Relaxed structures from a DFT study of an Al vacancy near the interface of SiO2 on the polar faces of Al0.25Ga0.75N

They can include metastable forms and reference structures, such as a clean host or a free molecule. Learned potentials proposed many of the starting structures, and made any amorphous part.

A periodic cell (Al19Ga59H6N75O73Si33, charge -1, net moment 2 μB), relaxed in HSE06:
265
Lattice="11.4786 0 0 -0.4415 11.4701 0 0.8757 -0.6175 24.9292" pbc="T T T"
N 2.291 8.831 0.444
N 8.486 7.17 0.49
N 4.612 11.053 0.591
N 9.39 4.148 0.68
N 6.231 4.881 0.745
N 3.284 5.708 0.717
N 0.151 6.437 0.708
N 5.412 7.919 0.68
N 10.751 9.554 0.841
N 7.768 10.316 0.847
N 1.868 0.405 0.867
N 10.363 1.134 0.926
N 7.21 1.892 0.868
N 1.024 3.385 0.851
N 4.123 2.686 0.952
Ga 10.284 7.705 1.238
Ga 4.086 9.29 1.229
Ga 3.735 0.84 1.33
Ga 11.141 4.688 1.343
Ga 8.017 5.396 1.258
Ga 1.913 7.025 1.271
Ga 7.204 8.5 1.3
Al 1.047 10.057 1.292
Ga 6.773 0.082 1.377
Ga 8.992 2.385 1.417
Ga 2.779 3.963 1.431
Al 5.009 6.161 1.378
Al 9.481 10.852 1.421
Al 0.583 1.648 1.465
Ga 5.898 3.156 1.514
N 8.017 5.438 3.239
N 1.954 7.004 3.249
N 10.257 7.715 3.212
N 7.139 8.466 3.236
N 4.091 9.209 3.203
N 1.093 9.978 3.203
N 6.755 0.08 3.313
N 3.715 0.854 3.28
N 0.615 1.641 3.322
N 8.957 2.397 3.342
N 11.151 4.686 3.281
N 4.988 6.206 3.272
N 9.441 10.794 3.287
N 5.89 3.196 3.41
N 2.791 3.994 3.359
Ga 1.948 0.328 3.886
Ga 10.304 1.126 3.917
Ga 1.015 3.435 3.942
Ga 9.371 4.194 3.93
Al 6.299 4.959 3.927
Al 3.245 5.742 3.906
Ga 0.148 6.474 3.871
Ga 8.49 7.211 3.886
Al 5.399 7.98 3.854
Al 2.377 8.751 3.884
Ga 10.769 9.5 3.852
Ga 7.638 10.272 3.855
Ga 7.189 1.852 4.049
Ga 4.112 2.646 3.951
Ga 4.561 11.015 3.988
N 1.892 0.352 5.828
N 6.289 4.995 5.817
N 3.204 5.744 5.81
N 0.161 6.447 5.844
N 8.499 7.225 5.838
N 5.378 8.009 5.767
N 2.356 8.687 5.806
N 10.772 9.504 5.802
N 7.82 10.078 5.764
N 10.298 1.127 5.852
N 7.219 1.979 5.908
N 4.09 2.65 5.888
N 0.977 3.452 5.873
N 9.448 4.237 5.869
N 4.395 10.929 5.85
Ga 3.714 0.818 6.448
Ga 0.589 1.633 6.446
Ga 8.941 2.406 6.445
Ga 2.768 3.945 6.446
Al 11.167 4.7 6.444
Al 1.897 6.962 6.415
Ga 10.276 7.736 6.432
Al 4.103 9.25 6.425
Ga 1.062 10.026 6.418
Ga 9.464 10.811 6.433
Ga 5.894 3.165 6.473
Ga 8.053 5.436 6.498
Ga 4.978 6.239 6.491
Ga 7.113 8.447 6.495
N 11.165 4.669 8.334
N 1.903 6.947 8.329
N 3.638 0.887 8.432
N 0.611 1.588 8.396
N 8.972 2.401 8.377
N 5.832 3.243 8.448
N 2.788 3.915 8.391
N 10.243 7.759 8.383
N 4.146 9.203 8.357
N 1.038 10.079 8.402
N 9.416 10.776 8.361
N 8.009 5.435 8.461
N 5.032 6.244 8.497
N 7.103 8.465 8.451
N 6.744 0.113 8.633
Al 4.098 2.676 8.929
Ga 0.09 6.461 8.922
Ga 2.357 8.746 8.89
Al 1.911 0.37 8.971
Ga 10.278 1.112 8.953
Ga 7.197 1.963 8.985
Ga 1.011 3.393 9.019
Ga 9.399 4.172 9.009
Ga 3.255 5.675 9.027
Ga 10.736 9.524 9.016
Ga 7.661 10.247 8.965
Ga 4.497 11.011 8.961
Al 6.293 4.953 9.13
Ga 8.485 7.221 9.086
Al 5.39 8 9.147
N 4.061 2.708 10.785
N 0.125 6.49 10.847
N 2.322 8.69 10.845
N 1.923 0.373 10.93
N 10.269 1.115 10.859
N 9.414 4.11 10.928
N 7.661 10.281 10.892
N 7.238 1.921 10.954
N 0.971 3.311 10.969
N 3.179 5.719 11.022
N 8.503 7.233 11.03
N 10.755 9.564 11.015
N 4.49 11.001 10.987
N 6.293 4.932 11.101
N 5.319 8.072 11.135
Al 1.846 6.948 11.158
Ga 3.728 0.949 11.34
Ga 1.085 10.037 11.395
Ga 6.753 0.117 11.478
Al 0.514 1.546 11.517
Al 8.997 2.37 11.532
Ga 11.178 4.675 11.509
Ga 9.39 10.835 11.505
Ga 5.806 3.078 11.584
Ga 2.725 3.881 11.653
Ga 8.141 5.403 11.669
Ga 10.293 7.73 11.712
Ga 7.191 8.536 11.663
Al 3.918 9.318 11.676
Ga 4.954 6.216 11.797
O 11.715 0.976 13.142
O 5.181 2.088 13.075
O 6.917 -0.102 13.248
O 9.309 2.154 13.227
H 2.779 3.769 13.178
O 11.392 5.163 13.242
H 10.516 7.869 13.228
O 2.841 9.61 13.155
O 8.711 5.285 13.385
O 7.549 8.918 13.424
O 4.983 6.105 13.631
O 9.084 11.06 13.672
Si 10.301 1.101 13.917
Si 7.509 10.414 13.994
Si 10.103 5.253 14.187
Si 5.284 2.315 14.672
Si 3.087 9.267 14.749
O 6.427 3.476 14.861
O 3.342 7.695 14.873
Si 4.202 6.339 15.018
O 4.429 10.087 15.035
O 3.795 2.694 15.192
O 10.215 4.015 15.22
O 3.06 5.2 15.248
O 10.125 6.558 15.187
O 10.648 1.466 15.453
O 6.994 10.501 15.533
O 5.72 1.056 15.578
O 1.21 3.212 15.679
Si 2.741 3.728 15.834
O 1.89 9.582 15.809
Si 5.467 10.962 15.891
Si 11.118 2.945 15.987
O 7.821 5.573 15.967
Si 7.196 4.062 16.154
Si 9.005 6.668 16.326
O 5.15 6.483 16.366
O 8.674 8.259 16.561
O 10.93 9.684 16.68
O 8.225 2.984 16.774
Si 0.991 9.419 17.159
O 6.042 4.22 17.284
O 3.009 3.797 17.406
Si 9.489 9.399 17.391
O 5.065 10.631 17.411
O 10.707 3.037 17.565
Si 5.667 5.727 17.731
O 8.6 10.728 17.691
O 9.541 6.193 17.778
O 1.097 7.965 17.921
Si 9.166 2.952 18.101
O 1.467 10.562 18.228
O 6.989 6.268 18.552
Si 3.166 4.624 18.761
O 4.439 5.631 18.764
O 8.99 1.583 18.917
O 9.908 8.916 18.881
Si 5.451 -0.413 18.962
Si 8.523 0.052 19.031
O 1.872 5.571 18.964
Si 8.508 5.774 18.955
O 4.523 0.912 19.127
O 8.687 4.162 19.082
O 6.955 0.015 19.302
Si 1.425 7.093 19.275
Si 1.727 -0.358 19.753
O 3.408 3.447 19.826
O 4.508 9.755 19.81
O 2.13 1.192 19.956
O 2.659 7.842 19.993
Si 3.61 1.869 20.085
Si 10.009 9.841 20.215
O 11.238 10.874 20.183
O 8.976 6.493 20.314
O 11.637 6.899 20.29
O 8.716 10.782 20.323
Si 3.316 9.125 20.722
O 2.194 10.284 20.795
Si 10.25 7.128 21.086
O 10.121 8.72 21.349
O 4.358 1.899 21.507
O 5.778 -0.261 22.115
O 3.651 8.66 22.244
Si 5.245 1.157 22.611
O 10.132 6.468 22.59
O 5.358 4.195 23.229
O 1.572 7.304 23.241
O 6.154 8.63 23.163
O 11.478 4.279 23.287
O 2.76 4.703 23.338
O 6.439 1.939 23.376
O 10.211 1.922 23.364
O 8.779 4.098 23.377
O 7.409 6.258 23.392
O 1.543 0.864 23.5
O 4.682 6.606 23.538
O 8.199 -0.572 23.566
O 8.742 8.33 23.565
Si 2.707 8.376 23.557
Ga 6.015 10.364 23.551
O 10.328 10.351 23.643
O 4.115 0.664 23.736
Ga 7.019 3.713 23.738
Ga 1.198 5.566 23.69
Si 8.962 6.745 23.685
O 2.017 9.861 23.664
Si 10.207 3.46 23.797
Si 4.208 5.074 23.849
Si 6.153 7.229 23.84
Ga 11.276 0.596 23.887
Si 2.713 -0.06 24.043
Si 8.856 9.854 24.013
H 8.044 1.24 24.775
H 1.928 2.747 24.758
H 11.58 9.03 24.751
H 5.091 2.108 24.87

A periodic cell (Al19Ga59H6N75O73Si33, charge -2, net moment 1 μB), relaxed in HSE06:
265
Lattice="11.4786 0 0 -0.4415 11.4701 0 0.8757 -0.6175 24.9292" pbc="T T T"
N 8.518 7.16 0.498
N 2.33 8.824 0.451
N 4.653 11.053 0.587
N 9.435 4.143 0.679
N 6.267 4.879 0.743
N 3.323 5.702 0.726
N 0.191 6.431 0.719
N 5.444 7.922 0.688
N 10.791 9.551 0.842
N 1.916 0.407 0.863
N 10.408 1.123 0.915
N 7.255 1.887 0.867
N 4.163 2.681 0.935
N 1.066 3.381 0.852
N 7.815 10.321 0.853
Ga 4.125 9.291 1.243
Ga 3.78 0.836 1.336
Ga 8.059 5.389 1.267
Ga 1.953 7.023 1.29
Ga 10.326 7.704 1.255
Ga 7.246 8.506 1.323
Al 1.089 10.055 1.299
Ga 6.818 0.068 1.384
Ga 9.047 2.377 1.411
Ga 2.821 3.956 1.438
Ga 11.185 4.684 1.356
Al 5.05 6.162 1.387
Al 9.526 10.845 1.444
Al 0.626 1.642 1.468
Ga 5.935 3.154 1.499
N 8.078 5.429 3.24
N 10.318 7.712 3.219
N 7.197 8.459 3.241
N 4.15 9.205 3.205
N 1.156 9.973 3.202
N 6.81 0.063 3.311
N 3.767 0.856 3.275
N 0.669 1.639 3.319
N 9.019 2.389 3.34
N 11.209 4.68 3.289
N 5.045 6.2 3.279
N 2.012 7.003 3.259
N 9.51 10.794 3.291
N 5.946 3.189 3.399
N 2.846 3.99 3.362
Ga 2.002 0.321 3.893
Ga 10.37 1.106 3.939
Ga 7.244 1.826 3.942
Ga 9.432 4.191 3.937
Al 6.363 4.956 3.921
Al 3.301 5.74 3.918
Ga 0.207 6.473 3.891
Ga 8.552 7.214 3.907
Al 5.467 7.984 3.869
Al 2.44 8.753 3.904
Ga 10.829 9.501 3.883
Ga 4.162 2.64 3.955
Ga 1.07 3.425 3.957
Ga 7.716 10.261 3.967
Ga 4.61 11.009 3.997
N 1.948 0.35 5.822
N 7.312 2.132 5.823
N 6.372 4.971 5.81
N 3.276 5.74 5.816
N 8.592 7.185 5.843
N 5.468 8.014 5.774
N 2.449 8.684 5.819
N 10.885 9.49 5.818
N 7.847 10.165 5.805
N 4.424 10.942 5.841
N 10.376 1.104 5.867
N 4.145 2.65 5.888
N 1.039 3.438 5.883
N 9.513 4.207 5.877
N 0.244 6.43 5.857
Al 1.976 6.969 6.433
Ga 10.357 7.737 6.444
Ga 7.254 8.534 6.448
Al 4.198 9.262 6.444
Ga 1.15 10.023 6.445
Ga 9.484 10.75 6.436
Ga 3.749 0.812 6.466
Ga 0.664 1.611 6.479
Ga 9.089 2.391 6.485
Ga 5.889 3.213 6.52
Ga 2.819 3.949 6.463
Al 11.242 4.693 6.467
Ga 8.134 5.441 6.517
Ga 5.062 6.25 6.474
N 1.997 6.969 8.348
N 3.706 0.896 8.43
N 0.714 1.577 8.425
N 9.049 2.399 8.386
N 2.857 3.922 8.4
N 11.251 4.667 8.357
N 10.358 7.753 8.396
N 7.235 8.469 8.414
N 4.252 9.214 8.404
N 1.153 10.089 8.42
N 9.531 10.766 8.387
N 5.907 3.233 8.453
N 8.095 5.431 8.475
N 5.123 6.221 8.46
N 6.851 0.148 8.593
Ga 10.372 1.108 8.95
Al 4.162 2.668 8.936
Ga 2.445 8.77 8.938
Ga 7.698 10.309 8.906
Ga 4.671 11.097 8.89
Ga 7.268 1.905 9.018
Ga 9.481 4.165 9.03
Ga 3.341 5.686 9.022
Ga 0.194 6.46 8.956
Al 5.553 7.968 9.046
Ga 10.866 9.523 9.039
Al 2.015 0.361 9.072
Ga 1.088 3.378 9.057
Al 6.376 4.942 9.128
Ga 8.589 7.24 9.076
N 4.131 2.72 10.77
N 10.352 1.138 10.856
N 9.504 4.109 10.944
N 0.257 6.495 10.887
N 2.482 8.722 10.939
N 7.791 10.262 10.886
N 2.027 0.384 11.027
N 7.319 1.961 10.998
N 1.04 3.299 11.016
N 3.277 5.73 11.003
N 8.628 7.223 11.022
N 5.519 8.007 11.017
N 10.919 9.555 11.028
N 4.594 11.041 10.982
N 6.361 4.928 11.095
Al 1.974 6.98 11.209
Al 4.213 9.283 11.216
Ga 9.528 10.815 11.334
Ga 6.885 0.112 11.414
Ga 3.845 0.978 11.482
Ga 11.263 4.682 11.537
Al 0.581 1.514 11.599
Al 9.07 2.371 11.569
Ga 5.865 3.069 11.566
Ga 2.811 3.889 11.633
Ga 8.211 5.403 11.632
Ga 10.41 7.745 11.719
Ga 7.345 8.54 11.654
Ga 1.208 10.059 11.724
Ga 5.038 6.213 11.776
O 5.024 1.991 13.023
O 6.941 -0.067 13.209
O 11.642 0.842 13.175
H 2.859 3.853 13.16
H 10.55 7.854 13.244
O 9.324 2.093 13.258
O 11.355 5.148 13.286
O 8.655 5.248 13.375
O 7.495 8.911 13.438
O 1.792 9.757 13.438
O 4.94 6.143 13.618
Si 10.247 1.009 14.003
Si 7.416 10.403 14.044
O 8.98 11.033 14.036
Si 10.038 5.249 14.185
Si 5.12 2.293 14.618
O 3.182 7.779 14.559
Si 2.676 9.316 14.691
O 4.025 10.229 14.726
O 6.292 3.44 14.751
Si 4.054 6.455 14.924
O 3.659 2.768 15.135
O 10.091 4.031 15.241
O 2.937 5.295 15.209
O 10.022 6.565 15.172
O 5.511 1.035 15.54
O 10.644 1.486 15.504
O 6.624 10.36 15.484
O 1.091 3.316 15.696
Si 5.113 10.901 15.728
Si 2.628 3.818 15.796
O 7.652 5.626 15.864
Si 11.013 2.983 16.01
Si 7.023 4.115 16.031
O 1.889 9.446 16.09
O 4.929 6.647 16.331
Si 8.861 6.679 16.265
O 8.548 8.269 16.515
O 8.04 3.056 16.702
O 10.848 9.629 16.661
O 5.825 4.319 17.107
O 4.625 10.535 17.232
Si 0.847 9.351 17.292
Si 9.384 9.404 17.322
O 2.905 3.854 17.368
O 8.511 10.754 17.544
O 10.525 3.067 17.576
Si 5.48 5.807 17.638
O 9.358 6.178 17.727
Si 8.96 2.979 18.038
O 0.914 7.888 18.02
O 1.246 10.508 18.371
O 6.815 6.299 18.474
O 4.301 5.649 18.73
O 8.713 1.589 18.802
Si 3.056 4.608 18.759
O 9.779 8.968 18.838
Si 4.764 10.978 18.778
Si 8.327 0.031 18.859
Si 8.319 5.78 18.902
O 6.751 -0.136 18.994
O 4.356 0.872 19.034
O 8.465 4.166 19.042
O 1.742 5.505 19.055
Si 1.284 7.028 19.351
O 4.301 9.735 19.732
O 3.317 3.393 19.78
Si 1.556 -0.393 19.887
O 2.036 1.141 20.072
Si 3.526 1.82 20.068
O 2.522 7.779 20.056
Si 9.809 9.869 20.191
O 8.508 10.81 20.189
O 8.803 6.481 20.268
O 11.476 6.877 20.332
O 11.056 10.886 20.322
Si 3.188 9.088 20.729
O 2.034 10.21 20.886
Si 10.063 7.123 21.059
O 9.861 8.713 21.297
O 4.38 1.857 21.432
O 5.816 -0.278 22.09
O 3.644 8.642 22.224
Si 5.268 1.143 22.563
O 10.034 6.454 22.551
O 5.375 4.196 23.228
O 6.149 8.626 23.164
O 6.455 1.94 23.325
O 11.481 4.314 23.275
O 1.589 7.301 23.258
O 10.269 1.921 23.359
O 8.799 4.072 23.381
O 2.783 4.69 23.351
O 7.398 6.242 23.411
O 1.578 0.846 23.488
O 4.686 6.607 23.55
Ga 6.044 10.365 23.545
O 8.232 -0.58 23.561
O 8.726 8.32 23.608
Si 2.738 8.361 23.569
O 10.354 10.333 23.615
O 4.144 0.663 23.699
Ga 7.037 3.707 23.731
Ga 1.226 5.564 23.705
Si 8.946 6.736 23.712
O 2.059 9.85 23.684
Si 10.239 3.459 23.797
Ga 11.313 0.574 23.88
Si 4.23 5.069 23.863
Si 6.158 7.232 23.856
Si 2.753 -0.067 24.041
Si 8.888 9.849 24.024
H 8.096 1.226 24.774
H 1.972 2.747 24.759
H 11.62 9.022 24.752
H 5.119 2.096 24.852

A periodic cell (Al19Ga59H6N75O73Si33, charge -3), relaxed in HSE06:
265
Lattice="11.4786 0 0 -0.4415 11.4701 0 0.8757 -0.6175 24.9292" pbc="T T T"
N 8.52 7.166 0.5
N 2.331 8.828 0.451
N 4.657 11.059 0.592
N 9.437 4.146 0.672
N 6.27 4.88 0.738
N 3.325 5.704 0.724
N 0.193 6.434 0.72
N 5.446 7.926 0.69
N 10.793 9.557 0.844
N 1.918 0.41 0.861
N 10.41 1.125 0.913
N 7.258 1.89 0.859
N 4.165 2.682 0.932
N 1.067 3.382 0.852
N 7.817 10.329 0.85
Ga 3.784 0.841 1.349
Ga 8.061 5.388 1.275
Ga 1.956 7.025 1.297
Ga 10.329 7.708 1.263
Ga 7.248 8.514 1.334
Ga 4.129 9.297 1.254
Al 1.091 10.059 1.308
Ga 6.822 0.082 1.41
Ga 9.044 2.379 1.424
Ga 2.825 3.955 1.444
Ga 11.184 4.684 1.364
Al 5.054 6.162 1.392
Al 0.626 1.644 1.475
Ga 5.941 3.152 1.509
Al 9.525 10.85 1.455
N 8.079 5.429 3.239
N 10.32 7.714 3.222
N 7.198 8.462 3.246
N 4.151 9.209 3.209
N 1.157 9.976 3.206
N 6.814 0.077 3.32
N 3.77 0.858 3.281
N 0.672 1.64 3.322
N 9.026 2.392 3.335
N 11.211 4.683 3.29
N 5.045 6.205 3.277
N 2.013 7.006 3.26
N 9.51 10.797 3.297
N 5.94 3.198 3.393
N 2.845 3.994 3.362
Ga 2.006 0.327 3.903
Al 6.363 4.953 3.934
Al 3.304 5.741 3.922
Ga 0.207 6.472 3.898
Ga 8.551 7.212 3.912
Al 5.468 7.985 3.874
Al 2.443 8.756 3.909
Ga 10.826 9.505 3.892
Ga 10.364 1.115 3.95
Ga 4.173 2.647 3.964
Ga 1.071 3.427 3.962
Ga 9.431 4.182 3.955
Ga 7.707 10.276 3.984
Ga 4.628 11.02 4.012
Ga 7.25 1.851 4.051
N 1.949 0.354 5.828
N 6.363 4.997 5.812
N 3.274 5.742 5.818
N 8.598 7.174 5.845
N 5.464 8.016 5.776
N 2.445 8.677 5.823
N 10.888 9.49 5.824
N 7.859 10.134 5.814
N 4.403 10.927 5.849
N 10.373 1.109 5.873
N 7.29 2.038 5.877
N 4.154 2.655 5.891
N 1.048 3.44 5.886
N 9.535 4.217 5.882
N 0.249 6.432 5.861
Al 1.977 6.965 6.436
Ga 10.355 7.734 6.442
Ga 7.257 8.512 6.447
Al 4.193 9.253 6.445
Ga 1.154 10.026 6.443
Ga 9.481 10.76 6.433
Ga 3.759 0.823 6.461
Ga 0.653 1.615 6.477
Ga 9.004 2.377 6.455
Ga 5.966 3.168 6.481
Ga 2.834 3.943 6.46
Al 11.244 4.69 6.468
Ga 8.135 5.419 6.505
Ga 5.066 6.245 6.472
N 3.707 0.892 8.431
N 0.714 1.574 8.426
N 9.055 2.395 8.382
N 5.91 3.231 8.448
N 2.859 3.917 8.402
N 11.257 4.662 8.361
N 1.998 6.962 8.355
N 10.36 7.746 8.398
N 7.238 8.45 8.415
N 4.251 9.201 8.408
N 1.157 10.085 8.421
N 9.536 10.761 8.389
N 8.099 5.421 8.473
N 5.123 6.217 8.464
N 6.848 0.113 8.758
Ga 10.367 1.11 8.939
Al 4.175 2.666 8.922
Ga 2.445 8.763 8.936
Ga 7.715 10.279 8.91
Ga 4.653 11.081 8.891
Ga 7.271 1.906 8.981
Ga 9.482 4.152 9.02
Ga 3.347 5.677 9.018
Ga 0.193 6.451 8.953
Al 5.555 7.958 9.047
Ga 10.87 9.517 9.031
Al 2.014 0.36 9.065
Ga 1.092 3.373 9.053
Al 6.378 4.931 9.115
Ga 8.592 7.223 9.073
N 4.131 2.711 10.764
N 10.354 1.13 10.855
N 9.51 4.103 10.943
N 0.258 6.484 10.888
N 2.483 8.709 10.942
N 7.818 10.228 10.891
N 2.021 0.377 11.024
N 7.325 1.966 10.989
N 1.043 3.293 11.017
N 3.28 5.72 11.004
N 8.634 7.207 11.023
N 5.523 8 11.022
N 10.93 9.543 11.023
N 4.571 11.026 10.995
N 6.362 4.924 11.093
Al 1.976 6.968 11.193
Al 4.213 9.271 11.219
Ga 6.89 0.098 11.329
Ga 9.54 10.803 11.319
Ga 3.84 0.97 11.47
Ga 5.872 3.059 11.547
Ga 11.264 4.673 11.532
Al 0.579 1.509 11.593
Al 9.067 2.364 11.56
Ga 2.816 3.879 11.627
Ga 8.213 5.39 11.623
Ga 10.413 7.737 11.712
Ga 7.354 8.524 11.659
Ga 1.214 10.05 11.713
Ga 5.042 6.205 11.769
O 5.021 2.002 13.024
O 6.945 -0.079 13.149
O 11.645 0.851 13.18
H 2.858 3.849 13.157
H 10.551 7.847 13.239
O 9.328 2.105 13.255
O 11.35 5.138 13.288
O 8.648 5.248 13.377
O 7.499 8.903 13.446
O 1.779 9.749 13.44
O 4.934 6.151 13.62
Si 10.244 1.014 13.996
Si 7.411 10.411 14.011
O 8.974 11.042 14.038
Si 10.032 5.249 14.18
Si 5.117 2.301 14.611
O 3.18 7.786 14.584
Si 2.668 9.323 14.69
O 4.012 10.242 14.724
O 6.285 3.45 14.758
Si 4.053 6.459 14.926
O 3.656 2.772 15.141
O 2.933 5.301 15.214
O 10.018 6.567 15.17
O 10.085 4.04 15.251
O 5.508 1.046 15.538
O 10.638 1.491 15.502
O 6.619 10.378 15.457
O 1.087 3.321 15.699
Si 5.111 10.912 15.714
Si 2.624 3.823 15.794
O 7.646 5.63 15.871
Si 11.008 2.986 16.007
Si 7.02 4.117 16.035
O 1.88 9.46 16.09
O 4.928 6.643 16.337
Si 8.858 6.681 16.262
O 8.54 8.27 16.516
O 8.038 3.057 16.703
O 10.837 9.637 16.658
O 5.828 4.318 17.121
O 4.635 10.537 17.223
Si 0.837 9.359 17.288
Si 9.373 9.41 17.318
O 2.903 3.859 17.367
O 8.495 10.756 17.542
O 10.524 3.067 17.577
Si 5.479 5.806 17.644
O 9.355 6.182 17.725
Si 8.96 2.981 18.037
O 0.903 7.895 18.016
O 1.235 10.515 18.369
O 6.813 6.303 18.48
O 4.3 5.648 18.736
O 8.711 1.591 18.803
Si 3.051 4.611 18.759
O 9.77 8.976 18.834
Si 4.756 10.985 18.768
Si 8.318 0.036 18.859
Si 8.319 5.784 18.902
O 6.741 -0.121 18.997
O 4.341 0.876 19.014
O 8.466 4.17 19.041
O 1.737 5.511 19.048
Si 1.279 7.034 19.347
O 4.291 9.744 19.725
O 3.305 3.393 19.779
Si 1.548 -0.391 19.887
O 2.523 7.783 20.041
O 2.033 1.141 20.074
Si 3.522 1.82 20.063
Si 9.801 9.874 20.189
O 8.498 10.811 20.187
O 8.805 6.484 20.266
O 11.474 6.883 20.331
O 11.046 10.894 20.316
Si 3.185 9.089 20.726
O 2.023 10.204 20.88
Si 10.062 7.126 21.064
O 9.859 8.717 21.292
O 4.393 1.851 21.414
O 5.81 -0.286 22.099
O 3.643 8.634 22.214
Si 5.27 1.142 22.56
O 10.031 6.459 22.552
O 5.378 4.2 23.225
O 6.146 8.63 23.166
O 6.46 1.943 23.307
O 10.285 1.93 23.343
O 11.479 4.326 23.268
O 2.787 4.697 23.345
O 1.592 7.305 23.256
O 8.799 4.067 23.369
O 7.402 6.251 23.411
O 8.235 -0.578 23.546
O 1.578 0.843 23.48
O 4.689 6.61 23.549
O 8.731 8.329 23.604
Si 2.743 8.364 23.573
O 10.354 10.34 23.602
Ga 6.047 10.37 23.562
O 4.138 0.682 23.691
Ga 7.039 3.707 23.74
Ga 1.229 5.567 23.714
Si 8.946 6.746 23.72
O 2.075 9.857 23.672
Si 10.241 3.463 23.795
Ga 11.314 0.58 23.889
Si 4.233 5.072 23.866
Si 6.159 7.238 23.862
Si 2.755 -0.061 24.043
Si 8.89 9.857 24.026
H 8.099 1.225 24.767
H 5.114 2.094 24.85
H 1.972 2.747 24.759
H 11.62 9.03 24.755
